First-principles data

| Compound | Space group | Case | Method | Remark | Result |
|---|---|---|---|---|---|
| oxygen vacancy near the HfO2/Si(001) interface | - | 2.7 Å into the amorphous HfO2 from interface 1, the upper (001) face of Si against HfO2, total charge 0, reaction: the O vacancy + H2 → 2 H on its cations | HISS | one path at one site in one model; the H2 is bound to the site; a doubtful saddle; no saddle lies above both ends; not checked against measurements | back-reaction barrier, E_b,rev 2.21 eV |
| wurtzite AlN:Zr with 6.25% cation-site substitution and 2.08% of cation sites vacant for charge compensation | - | (0001) film at -1% biaxial strain, one quasi-random Al44Zr3N48 cell, uniform polarization reversal through the layered hexagonal structure | r²SCAN+rVV10 | not checked against measurements | switching barrier E_b 399.9 meV per formula unit; end-point energy difference of the switching path (final minus initial) at fixed dopant arrangement 0.1 meV per formula unit; ferroelectric polarization P_s along c, half of the total reversal 2P_s 131.0 μC/cm² |
| otherwise H-passivated 3C-SiC(001)-2×1 | - | reaction SiCl3CH3(g) → SiCl2CH3* + Cl* (dissociative adsorption) at the two atoms of one dimer (bare Si and bare Si), 1.52 nm² cell | RPBE//r²SCAN+rVV10 | not checked against measurements | adsorption energy prior to reaction, negative for binding 0.32 eV; energy change on going from the separated reactants to the product -1.36 eV |
| tetragonal (P42/nmc) Hf0.5Zr0.5O2 with La on 6.25% of the cation sites, compensating vacancies on 1.56% of the O sites and uncompensated vacancies on 3.12% of the O sites | - | stress-free, one quasi-random Hf15Zr15La2O61 cell | r²SCAN+rVV10 | this method missed its lab check; the tetragonal cell is distorted, and is tetragonal only on average | ΔE vs. Pca2_1 13.5 meV per formula unit |
| substitutional H on an O site in amorphous indium aluminum oxide (In/Al = 2/1) | - | mean over sites | DFT (r2SCAN) | a learned potential made the glass; not checked against measurements | easiest single-hop barrier for conversion of metal-bound hydrogen to hydroxyl, charge state +1 1.07 eV |
| zinc-blende cadmium sulfide | #216 | tellurium atom occupying a sulfur lattice site (Te_{S}) | DFT (r2SCAN) | - | number of unpaired spins in charge state +1 1; number of unpaired spins in charge state 0 0.0 |
| o-hafnium oxide | #29 | fluorine atom occupying an oxygen lattice site complexed with a lanthanum atom occupying a hafnium lattice site (F_{O}–La_{Hf}), charge +1, spin 1/2, on the O site with 3 Hf at a mean 2.10 Å, about C1 symmetry, nucleus: Hf with 7 O at 2.01 to 2.33 Å, 2.09 Å from the atom with the most spin | r²SCAN on HSE06 geometries | a lower, rearranged state exists; the electron may be partly the host's own; the isotropic part lacks core polarization | isotropic hyperfine coupling constant of ¹⁷⁷Hf -20.4 MHz; ¹⁷⁷Hf dipolar HFC A_dip (A∥ = A_iso + 2A_dip) -0.93 MHz |
| gaseous PdH(hfac) | - | name: (hexafluoroacetylacetonato)hydridopalladium | B2GP-PLYP-D3(BJ)//ωB97X-D3(BJ) | not checked against measurements; spin-contaminated | vertical ionisation energy (VIE) 9.86 eV |
| a-In-Zn-O (cation ratio In:Zn = 1:2) | - | O atom (bonded to 2 In and 2 Zn; 3.08 Å from the defect) at interstitial H (charge -1; as H on metal; nearest metals Zn at 1.6 Å, In at 2.2 Å, Zn at 2.4 Å, Zn at 3.1 Å and In at 3.3 Å) | HSE06 on r²SCAN geometries | such values missed their lab check; a learned potential made the glass; usually not the lowest form at this charge | electric quadrupole coupling constant C_Q of the O-17 nucleus 1.02 MHz |
| wurtzite GaN | P63mc | Sc on Ga's site next to a vacancy of Ga, charge 0, spin 3/2, about Cs symmetry, nucleus: Ga with 4 N at 1.92 to 1.94 Å, 3.9 Å from the atom with the most spin, mean of 2 alike | PBEsol on HSE06 geometries | - | ⁶⁹Ga quadrupole coupling constant 10.6 MHz; Voronoi atomic spin population ρ -0.001 electrons |
| N_Si near the interface of SiO2 with the polar (0001) and (000-1) faces of 4H-SiC | - | 0.6 Å into the 4H-SiC from interface 2, the C face, (000-1), of 4H-SiC against SiO2, at a site bonded to 4 C | TASK | one site in one model; one charge is only metastable; includes a wider rearrangement of the stack; its depth differs with its charge; the same calculation in HSE06 missed its lab check | ε(+3/+2) − E_VBM, 4H-SiC -1.71 eV; ε(+2/+1) − E_VBM, 4H-SiC -1.34 eV |
| Si0.5Ge0.5(100)-(2×1):H (one H per dimer atom) | - | etch step (*Ge)2(*GeH)SiF + HF(g) + H2O(g) → (*Ge)(*GeH)SiF2 + *GeH + H2O(g) (HF breaking the Si-Ge back bond, with H2O as the proton's relay), at the Si that starts bonded to F at 1.61, Ge at 2.38, Ge at 2.39 and Ge at 2.45 Å, whose 2.39 Å bond breaks, 1.22 nm² cell | HSE06-D3(BJ)//r²SCAN+rVV10 | its k-points omit Γ, so the gap may be too wide; one random arrangement of the alloy | computed band gap of the thin slab before the reaction step, including surface states 2.03 eV; highest occupied level of the slab relative to the vacuum level before reaction -5.44 eV; E_LUMO − E_vac of the slab before reaction -3.41 eV; computed gap between the highest occupied and lowest unoccupied levels of the thin slab, surface states included, after the step and loss of any gaseous product 2.15 eV; highest occupied orbital energy ε_HOMO of the slab relative to E_vac (post-step, any volatile product removed) -5.62 eV; E_LUMO of the reacted slab (E_vac = 0, any gas product removed) -3.47 eV |
| cyclopentadienyl (Cp) adlayer on Si/Ti-terminated Ti5Si3(0001) | - | 1.44 nm² cell | r²SCAN+rVV10//rev-vdW-DF2 | not checked against measurements; run without spin, with rev-vdW-DF2's change with spin added; the program warned about an electronic state | average formation energy per adsorbate at a coverage of 0.7 nm⁻², relative to gas-phase CH4 and H2 4.43 eV; average formation energy per adsorbate at a coverage of 1.4 nm⁻², relative to gas-phase CH4 and H2 4.46 eV |
| a-Ga-Zn-O (cation ratio Ga:Zn = 1:2) | - | O atom (neighbours Zn at 1.97 Å (which has 4 O), Zn at 1.99 Å (4 O), Ga at 2.06 Å (5 O), Zn at 2.11 Å (5 O); 2.62 Å from the defect) at an O vacancy (charge +2; the missing O was bonded to 4 Zn; nearest metals Zn at 2.2 Å, Zn at 2.6 Å, Zn at 3.0 Å, Ga at 3.1 Å and Zn at 3.2 Å), 1 eV broadening, energy scale calibrated to ZnO's measured peak | LAK with a full core hole on r²SCAN geometries | not checked against measurements; a learned potential made the glass | cross section at the 1st of 3 maxima in the O K-edge NEXAFS spectrum 1.12 Mb; cross section at the 2nd of 3 maxima in the O K-edge NEXAFS 0.66 Mb; oxygen K-edge X-ray absorption cross section at peak 3 of 3 0.46 Mb |
| adsorbate-free Ti (0001) facet | - | surface Ti atom (bonded to H and 9 Ti; 0.1 Å below the adsorbate-free surface's top heavy atom) beside reacted hexafluoroacetylacetone (enol) (split into C5HF4O2 (on Ti), 2 × F (on Ti) and H (on Ti)), coverage 0.84 per nm² | RPBE ΔSCF on r²SCAN+rVV10 geometries | its lab check passed, but had no case like this; other products may be lower | Ti 2p3/2 binding energy (referenced to the Fermi level, calibrated to one measured line) 453.57 eV; Ti 2p3/2 BE shift from the substrate signal -0.17 eV |
| bare Ru(0001) | - | band of the symmetric C-H stretch of CH3 bonded to three Ru (one mode per cell) at the reacting site after the step OMe* → O* + CH3* (earlier: OMe is adsorbed alone), 1.0 nm² cell | rev-vdW-DF2 | such values missed their lab check in r2SCAN+rVV10; the product may have lower forms | ω_harm 2702 1/cm |
| a-InGaZnO (In:Ga:Zn = 1:4:1) | - | O atom (bonded to 1 In, 2 Ga and 1 Zn; to 1 In and 2 Ga without the defect; 3.96 Å from the defect) at an O vacancy holding two H (charge +2; as one H on metal and a hydroxyl; the missing O was bonded to 2 Ga and 1 Zn; nearest metals Ga at 1.8 Å, Ga at 1.9 Å, Zn at 2.6 Å, Ga at 2.9 Å and Ga at 3.7 Å) | LAK on r²SCAN geometries | such values missed their lab check; a learned potential made the glass | electric quadrupole coupling constant C_Q of the O-17 nucleus 1.84 MHz |
| ZrN | Fm-3m | in tension along [111], other stresses relaxed | DFT (r2SCAN) | past the first instability in r2SCAN | transverse strain along [1-10] at 35% tensile strain -4.2 %; transverse strain along [1-10] at 37.5% tensile strain -4.1 %; transverse strain along [1-10] at 40% tensile strain -4.1 %; transverse strain along [1-10] at 42.5% tensile strain -4.2 %; transverse strain along [1-10] at 45% tensile strain -4.2 %; transverse strain along [1-10] at 47.5% tensile strain -4.4 % |
| pristine (010) facet of β-phase Ga2O3 | - | surface Ga atom (bonded to 5 O; 1.7 Å below the adsorbate-free surface's top heavy atom) beside reacted AlCl3 (split into AlCl2 (on Ga and O) and Cl (on Ga)), coverage 0.73 per nm² | r²SCAN+rVV10 | the surface is metastable, as it has a lower form; other products may be lower | Ga-O bond length (min) 1.84 Å; longest Ga-O bond distance 2.08 Å |
| anatase titanium dioxide | #141 | yttrium atom occupying a titanium lattice site (Y_{Ti}), net spin 1 μB at charge 0 and 0 μB at charge -1 | HISS + one-dimensional multiphonon theory with HSE06 coupling | the same atoms are lower as another defect; other routes probably dominate; such values missed their lab check badly, and real capture can be far faster | σ_n(T = 300 K) for direct multiphonon capture of an electron at a defect of charge 0 7.2e-22 cm² |
| TiCl4···CH3C(O)OH reactant complex on the gas-phase protonolysis pathway to Ti(CH3C(O)O)Cl3 + HCl | - | singlet | ωB97X-D3(BJ) | - | entropy relative to the separated reactants at 298 K and 1 bar -151.8 J/(mol K); Hirshfeld partial charge summed over the first reactant's atoms -0.19 e |
| WSi2 (tungsten disilicide) | #139 | freestanding 4.09 nm thick membrane with (110) surface orientation, made, 18 atomic layers, 300 K, current along [1-1-1] | DFT (r2SCAN) | not checked against measurements | ballistic conductance per width G/W at -0.2 eV relative to the Fermi level 11.9 G₀/nm; ballistic conductance per width G/W at -0.1 eV relative to the Fermi level 10.2 G₀/nm; ballistic conductance per width G/W at +0.1 eV relative to the Fermi level 11.6 G₀/nm; ballistic conductance per width G/W at +0.2 eV relative to the Fermi level 11.0 G₀/nm |
| Si on S's site in free-standing monolayer GaS | - | - | r²SCAN+rVV10 + SOC | such values missed their lab check | (0/-) acceptor level above the valence band 1.75 eV; (0/-) acceptor level below the conduction band 1.05 eV; vacuum-referenced (0/-1) charge transition level -4.74 eV; (-/2-) double acceptor level above the valence band 2.96 eV; (-/2-) double acceptor level below the conduction band -0.16 eV; vacuum-referenced (-1/-2) charge transition level -3.53 eV |
| balanced reaction Ni(CH2CHCH2)2(g) + 6 O2(g) ⟶ Ni(s) + 5 H2(g) + 6 CO2(g) | - | - | RPBE//rev-vdW-DF2 | this method missed its lab check, putting depositions too far uphill | reaction energy without zero-point or thermal corrections -23.97 eV; Gibbs reaction energy at 200 °C, all gases at 1 bar each -26.60 eV; Gibbs reaction energy at 300 °C, all gases at 1 bar each -27.01 eV; Gibbs reaction energy at 400 °C, all gases at 1 bar each -27.43 eV |